According to r²SCAN molecular dynamics, one impact of a neutral 50 eV Ar atom on bare α-quartz SiO2(0001), closed by siloxane bridges (normal incidence, impact line 1.66 Å from a top O atom and 1.59 Å from another O atom 0.2 Å below the top, slab at 0 K) (remark: the total energy wasn't well conserved; one trajectory, not a mean) has a final Ek(remaining atoms) at t = 555 fs of 5.43 eV, an end-of-run PE gain (after 555 fs) of 6.98 eV and an accumulated damping loss E_damp to the surrounding solid at the last time step (t = 555 fs) of 38.68 eV.

At the r²SCAN molecular dynamics level, one impact of a neutral 25 eV Xe atom on chlorine-terminated Si0.5Ge0.5 (100) in the 2×1 reconstruction with singly capped dimer atoms (perpendicular incidence, path 0.53 Å from Cl lying 2.0 Å above the top and 1.22 Å from Ge lying at the top itself, slab temperature 0 K) (remark: the slab is thin for this impact; one trajectory, not a mean) shows a final Ek(remaining atoms) at t = 715 fs of 4.55 eV, an end-of-run PE gain (after 715 fs) of 9.58 eV and an accumulated damping loss E_damp to the surrounding solid at the last time step (t = 715 fs) of 9.03 eV.

According to r²SCAN molecular dynamics, one impact of a neutral 25 eV He atom on fluorinated monoclinic HfO2(-111), with 18.3 F per nm² (incident along the normal, on a line that passes 1.14 Å from F 1.0 Å above the top and 1.30 Å from Hf 0.5 Å below the top, slab at 0 K) (remark: the total energy wasn't well conserved; the slab is thin for this impact; one trajectory, not a mean) has a final Ek(remaining atoms) at t = 314 fs of 5.09 eV, an end-of-run PE gain (after 314 fs) of 7.06 eV and an accumulated damping loss E_damp to the surrounding solid at the last time step (t = 314 fs) of 13.52 eV.

At the r²SCAN molecular dynamics level, one impact of a neutral 25 eV Ar atom on single-layer WS2 (perpendicular impact, aimed 1.08 Å laterally from a surface S at the very top and 1.12 Å from a W atom 1.6 Å beneath the top, 0 K slab) (remark: one trajectory, not a mean) shows a final Ek(remaining atoms) at t = 702 fs of 5.62 eV, an end-of-run PE gain (after 702 fs) of 9.83 eV and an accumulated damping loss E_damp to the surrounding solid at the last time step (t = 702 fs) of 4.53 eV.